We ran r²SCAN on bismuth oxytelluride (I4/mmm) and found that its cell volume per atom is 20 A^3/atom.
When neutral manganese on the cobalt site in MnCoF4 (Cmm2) (supercell of 24 atoms) is calculated with LAK, the net spin magnetic moment per cell is 2.001 μB and the maximum local spin moment is 4.616 μB.
When a 2D form of In2GaTe4 (P3m1) (1L nanosheet) is calculated with PBE+rVV10L, the near-Fermi-level density of states (DOS, window half-width ≈ 0.2 eV) is 0.509 states/eV per atom.
We ran vdW-DF-cx on a sheet of γ-GaSe (R3m) (1 layer) and found that its orientationally averaged effective hole mass (harmonic average) is 3.149 m0.
We ran PBEsol on the (11-20) facet of Li3ZnSn (R3m) (9.1-Å-thick slab) and found that its electron work function is 3.3 eV.
We ran rigid-ion Morse (force field) on the (11-20) facet of 2H-copper scandium oxide (8.1-Å-thick slab) and found that its E_surf is 1.2 J/m².
We ran HSE06 on TaVO5 (P2_1/m) and found that its calculated max. energy gap near EF is 2.971 eV and its calculated energy separation between the highest filled and lowest empty states is 2.971 eV.
We ran PBE on the (010) facet of AlInGa4P4As2 (Cm) (5.9-Å-thick slab) and found that its VBM depth below vacuum is 5.2 eV.